Relaxed structures from a DFT study of these cases:
- an O vacancy with added H near the interface of SiO2 on Si(001)
- an O vacancy near the interface of SiO2 on Si(001)

They can include metastable forms and reference structures, such as a clean host or a free molecule. Learned potentials proposed many of the starting structures, and made any amorphous part.

A periodic cell (H7O85Si166, net moment 1 μB), relaxed in r2SCAN:
258
Lattice="12.1738 0 0 0 12.1738 0 -0.3008 0.1299 29.8115" pbc="T T T"
O 0.975 8.33 0.002
O 5.982 6.072 0.104
Si 9.369 11.254 0.106
O 3.817 1.389 0.213
Si 2.47 8.952 0.406
Si 2.267 0.926 0.542
O 10.427 10.092 0.474
Si 4.494 5.553 0.641
Si 11.736 7.679 0.631
Si 7.124 10.569 0.626
Si 5.296 1.922 0.7
Si 11.916 3.911 0.731
Si 7.469 6.62 0.673
Si 9.568 3.286 0.892
O 9.887 0.307 1.01
Si 2.33 10.984 1.683
Si 3.527 7.342 1.825
Si 6.121 0.08 1.924
Si 7.211 8.593 1.931
Si 10.915 9.435 1.92
Si 1.123 2.437 1.951
Si 8.422 4.967 2.035
Si 12.11 5.871 1.982
Si 4.829 3.737 2.072
Si 9.67 1.396 2.217
Si 4.181 11.562 3.147
Si 5.333 8.013 3.24
Si 0.521 10.42 3.164
Si 2.926 3.143 3.317
Si 1.772 6.643 3.259
Si 9.048 9.097 3.328
Si 7.812 0.69 3.433
Si 11.589 1.784 3.45
Si 6.651 4.285 3.41
Si 10.256 5.557 3.386
Si 1.131 8.552 4.543
Si 3.551 1.222 4.563
Si 5.999 6.181 4.639
Si 4.758 9.807 4.629
Si 10.882 3.681 4.694
Si 2.37 4.92 4.723
Si 8.449 10.963 4.669
Si -0.043 12.112 4.725
Si 7.211 2.483 4.788
Si 9.659 7.346 4.758
Si 1.786 0.611 6.02
Si 5.337 1.837 6.021
Si 0.526 4.309 6.047
Si 4.208 5.534 6.037
Si 11.528 7.974 6.019
Si 2.936 9.159 5.973
Si 6.601 10.371 6.011
Si 10.266 11.559 6.049
Si 9.07 3.074 6.079
Si 7.807 6.737 6.055
Si 9.671 1.231 7.401
Si 1.146 2.458 7.369
Si 4.781 3.682 7.379
Si 8.434 4.906 7.411
Si -0.069 6.138 7.391
Si 3.572 7.357 7.379
Si 7.209 8.559 7.405
Si 10.884 9.758 7.42
Si 2.364 10.968 7.384
Si 5.991 12.198 7.379
Si 7.823 0.642 8.739
Si 11.496 1.86 8.745
Si 2.961 3.085 8.737
Si 10.274 5.524 8.748
Si 1.757 6.729 8.748
Si 6.604 4.277 8.755
Si 5.394 7.941 8.767
Si 9.044 9.142 8.768
Si 0.536 10.395 8.761
Si 4.18 11.575 8.751
Si -0.072 0.056 10.118
Si 3.569 1.254 10.088
Si 7.23 2.468 10.117
Si 10.898 3.695 10.108
Si 2.375 4.903 10.113
Si 5.991 6.096 10.133
Si 9.64 7.306 10.135
Si 1.129 8.55 10.098
Si 4.794 9.766 10.12
Si 8.433 10.992 10.096
Si 2.957 9.14 11.446
Si 10.256 11.615 11.446
Si 1.754 0.673 11.475
Si 5.388 1.86 11.454
Si 9.06 3.109 11.468
Si 0.569 4.28 11.473
Si 4.173 5.499 11.519
Si 7.819 6.68 11.511
Si 11.481 7.925 11.459
Si 6.617 10.394 11.472
Si 5.997 0.058 12.825
Si 9.666 1.283 12.8
Si -0.036 6.101 12.814
Si 7.204 8.546 12.802
Si 10.837 9.765 12.771
Si 2.346 10.976 12.758
Si 1.19 2.488 12.893
Si 4.794 3.651 12.867
Si 8.445 4.87 12.929
Si 3.545 7.348 12.857
Si 9.01 9.186 14.143
Si 0.516 10.341 14.072
Si 4.144 11.575 14.13
Si 7.827 0.748 14.161
Si 11.486 1.869 14.172
Si 10.361 5.505 14.201
Si 1.74 6.704 14.244
Si 5.387 7.975 14.177
Si 3.032 3.042 14.318
Si 6.573 4.232 14.292
Si 8.375 11.069 15.438
Si -0.101 12.151 15.414
Si 5.98 6.165 15.523
Si 9.757 7.397 15.477
Si 1.093 8.573 15.531
Si 4.797 9.802 15.534
Si 3.589 1.119 15.637
Si 10.895 3.647 15.595
Si 2.455 4.925 15.648
Si 7.141 2.39 15.752
Si 7.967 6.585 16.673
Si 10.281 11.442 16.725
Si 1.769 0.122 16.805
Si 2.871 9.388 16.81
Si 6.454 10.926 16.785
Si 8.887 3.527 16.893
Si 0.599 4.259 16.915
Si 11.317 8.494 16.883
Si 5.539 1.044 17.011
Si 4.282 5.599 17.045
O 8.339 5.06 17.146
O 10.717 9.956 17.264
O 2.33 10.843 17.306
O -0.015 5.595 17.619
H 4.75 4.373 17.762
H 10.043 0.16 17.891
O 7.88 7.608 17.943
O 1.249 0.754 18.215
O 1.089 3.334 18.166
O 3.157 8.521 18.183
O 6.894 10.14 18.174
O 9.221 3.067 18.429
O 11.664 7.945 18.39
Si 0.502 6.709 18.681
Si 4.156 7.332 18.682
Si 7.056 8.668 18.835
H 10.161 5.392 19.005
O 5.577 8.047 19.01
Si 1.587 2.083 19.052
Si 4.615 1.339 19.217
O 3.197 2.167 19.253
Si 9.635 4.166 19.579
O 4.352 12.013 19.82
O 5.615 2.148 20.205
O 0.346 6.219 20.209
O 3.704 6.757 20.163
O 7.867 8.826 20.219
O 0.785 2.002 20.454
O 10.785 3.475 20.457
O 8.357 4.576 20.466
H 2.143 11.006 20.573
O 6.043 5.709 20.81
O 10.575 0.923 21.119
O 7.989 1.498 21.09
H 2.407 7.882 21.13
O 8.717 11.173 21.107
Si 3.466 11.388 21.056
Si 11.527 2.247 21.167
Si 4.696 6.367 21.415
Si 6.536 2.037 21.531
Si 8.136 9.726 21.537
Si 9.107 0.468 21.64
Si 7.238 4.911 21.551
Si 0.498 6.897 21.674
O 1.65 8.028 21.709
O 4.205 10.098 21.696
O 11.288 7.609 22.076
O 3.334 0.353 22.205
O 6.683 3.518 22.169
O 5.075 7.707 22.223
O 3.976 5.261 22.346
O 6.729 9.838 22.315
O 9.214 9.081 22.531
O 5.85 1.06 22.638
Si 5.247 9.271 22.599
O 11.758 2.685 22.708
O 0.777 5.653 22.665
O 7.754 5.846 22.771
Si 4.325 1.135 23.209
O 3.896 2.687 23.168
O 9.963 4.605 23.21
Si 10.382 8.242 23.237
O 9.028 0.529 23.258
Si 3.865 4.231 23.594
Si 10.982 3.528 23.852
Si 8.932 5.668 23.867
O 9.693 7.066 24.124
Si 1.068 5.291 24.203
O 11.3 9.139 24.233
O 4.996 9.442 24.199
O 2.446 4.48 24.313
O 11.296 0.251 24.46
Si 9.841 0.939 24.583
O 4.239 0.454 24.683
O 10.072 2.53 24.735
O 5.035 4.514 24.686
O -0.108 4.317 24.759
O 1.138 6.657 25.047
O 1.692 12 24.964
O 4.804 7.058 25.131
O 8.367 5.113 25.266
Si 5.439 8.509 25.454
O 7.065 8.488 25.608
Si 0.216 12.167 25.607
Si 11.183 9.381 25.84
Si 3.082 12.279 25.762
O 9.057 0.447 25.886
Si 4.937 5.626 25.861
O 9.589 9.432 26.096
O -0.247 10.759 26.301
Si 1.117 7.377 26.492
O 2.264 8.52 26.506
O 0.31 1.326 26.567
O 11.866 8.142 26.65
Si 8.075 9.266 26.619
O 2.908 1.397 26.734
Si 7.738 5.078 26.746
O 3.308 11.006 26.727
O 3.662 5.267 26.767
O 6.267 5.747 26.76
O 7.453 10.752 26.812
O 4.822 8.977 26.881
O 7.452 3.555 27.187
Si 8.276 12.096 27.176
Si 3.326 9.48 27.256
Si 1.555 1.932 27.458
O 1.748 3.553 27.618
O 1.377 6.213 27.61
O 7.267 1.035 27.753
Si 2.472 5.011 27.819
O 8.727 5.879 27.755
O 8.173 8.477 28.025
Si 7.284 2.514 28.403
O 9.325 11.732 28.353
Si 8.741 7.154 28.79
O 3.025 9.387 28.846
O 1.27 1.214 28.886
H -0.158 4.279 29.134
O 5.893 2.611 29.243
H 6.034 10.483 29.195
O 8.563 2.792 29.346
O 3.164 5.152 29.279
O 10.272 7.421 29.32

A periodic cell (H7O85Si166, charge -1), relaxed in r2SCAN:
258
Lattice="12.1738 0 0 0 12.1738 0 -0.3008 0.1299 29.8115" pbc="T T T"
O 0.972 8.329 0.002
O 5.976 6.073 0.1
Si 9.371 11.254 0.103
O 3.817 1.388 0.21
Si 2.468 8.951 0.405
Si 2.267 0.923 0.542
O 10.431 10.096 0.474
Si 4.486 5.553 0.635
Si 11.733 7.678 0.634
Si 7.126 10.571 0.623
Si 5.296 1.922 0.696
Si 11.917 3.912 0.732
Si 7.464 6.621 0.669
Si 9.567 3.287 0.891
O 9.887 0.312 1.004
Si 2.33 10.983 1.684
Si 3.525 7.342 1.824
Si 6.122 0.082 1.922
Si 1.125 2.438 1.95
Si 7.211 8.594 1.929
Si 10.915 9.437 1.921
Si 8.421 4.971 2.032
Si 12.11 5.871 1.984
Si 4.829 3.738 2.067
Si 9.671 1.397 2.215
Si 4.182 11.564 3.148
Si 5.333 8.015 3.239
Si 0.521 10.421 3.166
Si 2.928 3.145 3.316
Si 1.772 6.646 3.261
Si 9.047 9.1 3.328
Si 7.814 0.693 3.432
Si 11.589 1.786 3.449
Si 6.65 4.288 3.407
Si 10.254 5.559 3.386
Si 1.132 8.555 4.546
Si 3.554 1.225 4.564
Si 6 6.184 4.639
Si 4.759 9.809 4.631
Si 10.883 3.683 4.694
Si 2.372 4.923 4.724
Si 8.45 10.967 4.67
Si -0.041 12.115 4.726
Si 7.212 2.487 4.787
Si 9.66 7.35 4.758
Si 1.788 0.615 6.023
Si 5.34 1.842 6.023
Si 0.528 4.312 6.049
Si 4.209 5.539 6.039
Si 11.529 7.978 6.022
Si 2.937 9.164 5.977
Si 6.603 10.376 6.013
Si 9.071 3.078 6.08
Si 7.808 6.741 6.056
Si 10.267 11.564 6.051
Si 9.672 1.237 7.404
Si 1.149 2.462 7.373
Si 4.783 3.688 7.381
Si 8.437 4.911 7.412
Si -0.066 6.142 7.395
Si 3.574 7.362 7.383
Si 7.21 8.564 7.407
Si 10.886 9.763 7.423
Si 2.368 10.974 7.389
Si 5.994 12.203 7.383
Si 7.825 0.649 8.746
Si 11.498 1.866 8.748
Si 2.964 3.092 8.741
Si 6.607 4.285 8.757
Si 10.276 5.529 8.752
Si 1.759 6.735 8.754
Si 5.396 7.949 8.771
Si 9.045 9.147 8.77
Si 0.539 10.402 8.765
Si 4.184 11.583 8.757
Si -0.071 0.063 10.122
Si 3.575 1.264 10.095
Si 7.231 2.478 10.121
Si 10.901 3.701 10.114
Si 2.377 4.908 10.12
Si 5.996 6.104 10.134
Si 9.644 7.312 10.139
Si 1.132 8.558 10.103
Si 4.799 9.774 10.127
Si 8.436 10.995 10.1
Si 1.756 0.685 11.476
Si 5.391 1.876 11.466
Si 9.06 3.116 11.473
Si 0.569 4.288 11.482
Si 4.18 5.507 11.522
Si 7.823 6.687 11.513
Si 11.483 7.934 11.465
Si 2.961 9.148 11.452
Si 6.623 10.401 11.482
Si 10.259 11.614 11.451
Si 6.005 0.072 12.833
Si 9.66 1.282 12.799
Si -0.032 6.114 12.821
Si 7.216 8.552 12.811
Si 10.847 9.772 12.786
Si 2.345 10.989 12.757
Si 1.192 2.495 12.902
Si 4.79 3.665 12.883
Si 8.445 4.878 12.933
Si 3.549 7.353 12.86
Si 0.535 10.335 14.088
Si 4.141 11.6 14.124
Si 7.833 0.748 14.183
Si 11.476 1.87 14.166
Si 10.36 5.517 14.202
Si 1.746 6.72 14.25
Si 5.396 7.975 14.175
Si 9.023 9.183 14.16
Si 3.016 3.089 14.336
Si 6.576 4.247 14.302
Si -0.108 12.152 15.407
Si 5.98 6.173 15.54
Si 9.79 7.404 15.5
Si 4.8 9.819 15.506
Si 8.384 11.063 15.463
Si 3.581 1.151 15.628
Si 10.896 3.651 15.576
Si 1.119 8.569 15.557
Si 2.415 4.968 15.689
Si 7.148 2.402 15.768
Si 7.978 6.603 16.666
Si 10.3 11.415 16.745
Si 1.76 0.151 16.789
Si 2.899 9.417 16.812
Si 6.441 10.924 16.783
Si 8.907 3.552 16.893
Si 0.547 4.29 16.942
Si 11.368 8.471 16.929
Si 5.531 1.049 17.005
Si 4.238 5.647 17.045
O 8.343 5.077 17.145
O 10.738 9.936 17.289
O 2.342 10.88 17.26
O 11.993 5.522 17.684
H 4.701 4.423 17.773
H 10.066 0.144 17.904
O 7.888 7.64 17.923
O 1.093 3.305 18.126
O 1.241 0.738 18.219
O 3.267 8.678 18.225
O 6.82 10.125 18.18
O 9.274 3.112 18.425
O 11.794 7.906 18.376
Si 0.741 6.655 18.553
Si 4.086 7.345 18.687
Si 7.015 8.648 18.832
Si 1.577 2.08 19.04
O 5.579 7.958 19.021
H 10.101 5.488 19.106
Si 4.605 1.337 19.212
O 3.186 2.155 19.257
Si 9.636 4.209 19.599
O 4.355 12.01 19.824
O 0.449 6.235 20.144
O 5.6 2.149 20.206
O 3.691 6.782 20.193
O 7.836 8.834 20.212
O 0.774 2.005 20.444
O 10.788 3.507 20.473
O 8.322 4.501 20.488
H 2.155 10.967 20.568
O 6.031 5.69 20.818
Si 3.471 11.37 21.049
O 10.559 0.941 21.103
O 7.968 1.489 21.088
H 2.39 7.947 21.145
O 8.718 11.172 21.111
Si 11.519 2.262 21.155
Si 4.692 6.374 21.415
Si 6.517 2.027 21.531
Si 8.139 9.718 21.527
Si 9.099 0.472 21.63
Si 7.213 4.884 21.561
Si 0.523 6.876 21.601
O 4.229 10.095 21.7
O 1.66 8.022 21.769
O 11.296 7.568 22.036
O 3.317 0.332 22.204
O 6.649 3.498 22.196
O 5.102 7.698 22.241
O 6.751 9.833 22.344
O 3.979 5.264 22.355
O 9.233 9.063 22.498
O 5.834 1.038 22.631
O 0.775 5.638 22.633
Si 5.264 9.263 22.604
O 11.755 2.667 22.708
O 7.739 5.823 22.777
Si 4.31 1.121 23.199
O 3.884 2.675 23.166
O 9.951 4.582 23.204
Si 10.402 8.212 23.189
O 9.027 0.544 23.251
Si 3.861 4.223 23.585
Si 10.987 3.523 23.845
Si 8.932 5.656 23.855
O 9.699 7.053 24.096
Si 1.069 5.292 24.165
O 11.305 9.114 24.203
O 4.997 9.436 24.206
O 2.443 4.474 24.308
O 11.292 0.239 24.454
Si 9.843 0.941 24.576
O 4.233 0.445 24.68
O 10.09 2.526 24.749
O -0.107 4.324 24.744
O 5.029 4.495 24.687
O 1.148 6.652 25.024
O 1.689 11.989 24.957
O 4.799 7.045 25.138
O 8.378 5.115 25.268
Si 5.434 8.497 25.454
O 7.061 8.473 25.612
Si 0.212 12.149 25.598
Si 11.182 9.358 25.806
Si 3.078 12.267 25.755
O 9.058 0.445 25.88
Si 4.935 5.609 25.858
O 9.589 9.418 26.073
O -0.249 10.735 26.279
Si 1.115 7.361 26.468
O 2.259 8.508 26.507
O 0.306 1.302 26.569
O 11.861 8.122 26.627
Si 8.079 9.256 26.606
O 2.903 1.382 26.733
Si 7.741 5.071 26.74
O 3.303 10.995 26.723
O 3.667 5.248 26.773
O 6.267 5.731 26.757
O 7.461 10.744 26.805
O 4.818 8.966 26.884
O 7.461 3.545 27.182
Si 8.281 12.09 27.169
Si 3.321 9.47 27.251
Si 1.55 1.917 27.455
O 1.744 3.538 27.619
O 1.371 6.198 27.591
O 7.272 1.026 27.754
Si 2.466 4.999 27.811
O 8.723 5.871 27.761
O 8.185 8.476 28.019
O 9.329 11.728 28.348
Si 7.287 2.508 28.398
Si 8.739 7.151 28.787
O 3.021 9.384 28.844
O 1.268 1.204 28.887
H -0.156 4.282 29.136
O 5.894 2.606 29.236
H 6.036 10.485 29.192
O 8.562 2.79 29.347
O 3.151 5.152 29.277
O 10.269 7.416 29.324

A periodic cell (H7O85Si166, net moment 1 μB), relaxed in r2SCAN:
258
Lattice="12.1738 0 0 0 12.1738 0 -0.3008 0.1299 29.8115" pbc="T T T"
O 5.978 6.081 0.083
Si 9.355 11.259 0.106
O 3.817 1.405 0.176
Si 2.46 8.965 0.41
Si 2.27 0.931 0.524
O 10.417 10.103 0.471
Si 4.493 5.565 0.638
Si 11.734 7.69 0.629
Si 7.111 10.577 0.622
Si 5.295 1.939 0.675
Si 11.908 3.917 0.727
Si 7.463 6.629 0.665
Si 9.559 3.299 0.885
O 9.87 0.331 0.981
Si 2.321 10.995 1.681
Si 3.517 7.348 1.82
Si 6.111 0.095 1.913
Si 1.117 2.436 1.935
Si 7.2 8.599 1.925
Si 10.907 9.441 1.92
Si 8.412 4.976 2.03
Si 12.101 5.876 1.976
Si 4.822 3.742 2.06
Si 9.656 1.406 2.206
Si 4.172 11.568 3.144
Si 5.323 8.013 3.238
Si 0.51 10.424 3.164
Si 2.918 3.139 3.307
Si 1.761 6.645 3.255
Si 9.037 9.097 3.327
Si 7.803 0.693 3.428
Si 11.578 1.784 3.438
Si 6.64 4.29 3.407
Si 10.247 5.558 3.384
Si 1.117 8.551 4.543
Si 3.537 1.221 4.567
Si 5.983 6.18 4.644
Si 4.745 9.807 4.63
Si 10.869 3.676 4.69
Si 2.355 4.915 4.718
Si 8.432 10.963 4.67
Si 12.114 12.113 4.724
Si 7.196 2.483 4.787
Si 9.642 7.345 4.758
Si 1.768 0.606 6.025
Si 5.323 1.832 6.026
Si 0.512 4.302 6.049
Si 4.188 5.526 6.04
Si 11.512 7.971 6.02
Si 2.922 9.153 5.976
Si 6.585 10.366 6.017
Si 9.055 3.069 6.081
Si 7.79 6.732 6.061
Si 10.25 11.556 6.054
Si 9.648 1.224 7.407
Si 1.125 2.449 7.375
Si 4.758 3.674 7.384
Si 8.414 4.898 7.416
Si 12.084 6.132 7.391
Si 3.551 7.348 7.38
Si 7.189 8.553 7.411
Si 10.867 9.75 7.427
Si 2.341 10.957 7.388
Si 5.97 12.19 7.385
Si 7.801 0.63 8.75
Si 2.936 3.074 8.748
Si 11.475 1.847 8.755
Si 6.581 4.266 8.761
Si 10.255 5.514 8.753
Si 1.732 6.72 8.753
Si 5.373 7.926 8.772
Si 9.026 9.132 8.777
Si 0.518 10.376 8.777
Si 4.154 11.565 8.757
Si 3.534 1.239 10.103
Si 7.201 2.454 10.129
Si 10.875 3.685 10.115
Si 2.34 4.894 10.123
Si 5.967 6.081 10.146
Si 9.618 7.292 10.146
Si 1.103 8.525 10.123
Si 4.764 9.749 10.128
Si 8.411 10.978 10.11
Si -0.097 12.212 10.131
Si 1.72 0.655 11.498
Si 5.354 1.844 11.464
Si 9.039 3.091 11.47
Si 0.537 4.265 11.491
Si 4.138 5.49 11.525
Si 7.798 6.66 11.521
Si 11.452 7.892 11.488
Si 2.937 9.117 11.469
Si 6.588 10.37 11.476
Si 10.235 11.592 11.464
Si 9.656 1.272 12.809
Si 7.168 8.521 12.813
Si 10.805 9.735 12.796
Si 2.306 10.949 12.776
Si 5.964 12.207 12.823
Si 1.148 2.475 12.916
Si 4.741 3.638 12.865
Si 8.428 4.845 12.938
Si -0.079 6.064 12.86
Si 3.523 7.325 12.89
Si 7.806 0.723 14.141
Si 0.478 10.311 14.106
Si 4.113 11.541 14.137
Si 11.456 1.854 14.225
Si 5.375 7.936 14.221
Si 8.97 9.145 14.16
Si 2.987 3.032 14.338
Si 6.533 4.222 14.264
Si 10.322 5.445 14.272
Si 1.704 6.692 14.274
Si 8.352 11.051 15.425
Si -0.118 12.13 15.445
Si 9.698 7.351 15.512
Si 3.552 1.097 15.631
Si 5.988 6.112 15.567
Si 1.03 8.544 15.577
Si 4.746 9.768 15.559
Si 7.101 2.387 15.688
Si 10.868 3.591 15.715
Si 2.415 4.919 15.675
Si 10.249 11.42 16.724
Si 1.76 0.095 16.826
Si 7.963 6.49 16.77
Si 2.808 9.358 16.838
Si 6.426 10.907 16.75
Si 5.533 1.028 16.948
Si 8.795 3.448 16.942
Si 11.243 8.458 16.918
Si 0.59 4.278 16.995
Si 4.263 5.563 17.057
O 10.685 9.944 17.285
O 8.395 4.997 17.351
O 2.307 10.821 17.372
O -0.016 5.597 17.72
H 4.711 4.354 17.818
H 10 0.125 17.903
O 7.832 7.54 18.026
O 6.897 10.131 18.143
O 1.288 0.772 18.246
O 1.155 3.373 18.247
O 3.047 8.44 18.198
O 8.805 2.688 18.446
O 11.403 7.9 18.451
Si 4.121 7.313 18.668
Si 7.01 8.67 18.822
Si 11.602 6.401 18.997
O 5.513 8.093 19.013
Si 1.656 2.093 19.07
Si 4.68 1.32 19.151
O 3.264 2.141 19.33
H 10.334 5.848 19.482
O 4.474 12.003 19.805
Si 9.016 3.091 19.962
O 5.768 2.111 20.127
O 0.533 6.381 20.175
O 3.685 6.74 20.158
O 7.812 8.895 20.216
O 10.565 3.121 20.342
O 8.287 4.431 20.427
O 0.825 2.011 20.479
H 2.236 11.024 20.541
O 6.034 5.718 20.759
O 8.244 1.806 21
Si 3.569 11.378 21.018
H 2.408 8.101 21.126
O 8.482 11.331 21.125
O 10.691 0.74 21.203
Si 11.567 2.14 21.172
Si 4.676 6.368 21.389
Si 6.552 2.099 21.513
Si 7.205 4.941 21.522
Si 8.102 9.776 21.525
Si 9.18 0.472 21.683
Si 0.604 6.965 21.674
O 4.286 10.078 21.659
O 1.774 8.067 21.849
O 11.356 7.648 22.032
O 3.462 0.341 22.175
O 6.668 3.547 22.188
O 5.091 7.678 22.227
O 4.017 5.229 22.323
O 9.347 9.247 22.387
O 6.774 9.771 22.424
O 5.989 1.041 22.588
O 0.828 5.685 22.638
Si 5.261 9.235 22.622
O 11.709 2.733 22.658
O 7.776 5.882 22.689
O 4.038 2.669 23.139
Si 10.425 8.32 23.149
Si 4.432 1.111 23.197
O 9.965 4.662 23.189
O 8.993 0.678 23.257
Si 3.914 4.213 23.579
Si 10.985 3.588 23.835
Si 8.931 5.742 23.825
O 9.653 7.168 24.002
Si 1.127 5.297 24.168
O 11.326 9.185 24.179
O 4.961 9.434 24.205
O 2.464 4.41 24.25
O 11.296 0.304 24.42
Si 9.856 1.009 24.606
O 4.304 0.442 24.665
O 10.088 2.598 24.739
O -0.08 4.351 24.714
O 5.059 4.527 24.681
O 1.718 12.032 24.904
O 1.226 6.649 25.025
O 4.807 7.065 25.135
O 8.353 5.205 25.222
Si 5.436 8.518 25.467
O 7.065 8.507 25.59
Si 0.24 12.19 25.558
Si 3.106 0.114 25.728
Si 11.198 9.396 25.793
O 9.076 0.481 25.881
Si 4.939 5.634 25.866
O 9.603 9.438 26.043
O -0.231 10.78 26.236
O 0.333 1.339 26.522
Si 1.146 7.38 26.468
O 2.28 8.53 26.496
O 11.885 8.142 26.571
Si 8.091 9.283 26.595
O 2.926 1.414 26.682
Si 7.748 5.11 26.726
O 3.649 5.261 26.736
O 3.307 11.012 26.688
O 6.268 5.758 26.761
O 7.474 10.775 26.759
O 4.829 8.995 26.89
O 7.481 3.575 27.139
Si 8.281 12.116 27.173
Si 3.328 9.498 27.26
Si 1.576 1.935 27.436
O 1.755 3.555 27.592
O 1.376 6.216 27.587
O 7.272 1.065 27.716
O 8.74 5.912 27.721
Si 2.471 5.015 27.812
O 8.193 8.501 27.998
O 9.32 11.732 28.342
Si 7.287 2.545 28.376
O 1.29 1.198 28.846
Si 8.745 7.175 28.783
O 3.012 9.417 28.839
H -0.169 4.282 29.126
O 5.888 2.631 29.203
H 6.037 10.494 29.179
O 8.56 2.825 29.318
O 3.171 5.165 29.258
O 10.278 7.441 29.299
O 0.67 8.468 29.794
